Computed values

## Ge, 2D sheet
GGA-PBEsol results
density of states within about 0.2 eV of the Fermi level: 0.114 states/eV per atom

## strontium titanium tin oxide Sr2TiSnO6 [P4mm], +2.25% biaxial strain in the (001) plane
RPBE results
remark: doubtful
hole mass (harmonic mean over directions): 1.125 m_e

## cobalt platinum silicide Co3Pt2Si10 [I4/mmm]
PET-OMat-S (machine-learned potential) results
bulk modulus: 145 GPa

## NbCl2Br2 [Cm]
PBE+D3(BJ) results
shortest distance from Br to its first shell of neighbours: 2.466 Å
longest distance from Br to its first shell of neighbours: 2.682 Å